First-principles data

According to r2SCAN meta-GGA, Bi<sub>3</sub>InRh<sub>4</sub>Sr<sub>2</sub> (No. 115) has a g(E<sub>F</sub>) of 0.65 per eV per atom.
At the r²SCAN+rVV10 level, Al<sub>2</sub>MnTe<sub>4</sub> (No. 82) shows a Curie–Weiss temperature of -28 K.
According to r²SCAN+U, Fe<sub>3</sub>Mn<sub>13</sub>O<sub>32</sub> (No. 12) has a magnetic polarization J of 1.00 T.
At the r2SCAN meta-GGA level, Al<sub>5</sub>Fe<sub>2</sub>Ti (No. 139) (remark: metallic, and in good metals electrons carry most of the heat) shows a Pugh's ratio B/G of 1.59, a longitudinal sound velocity of 7.27 km/s, a transverse elastic wave velocity v<sub>t</sub> of 4.25 km/s, an average sound velocity of 4.72 km/s, a T<sub>D</sub> of 581 K and a minimum lattice thermal conductivity κ<sub>min</sub> of 1.5 W/m-K.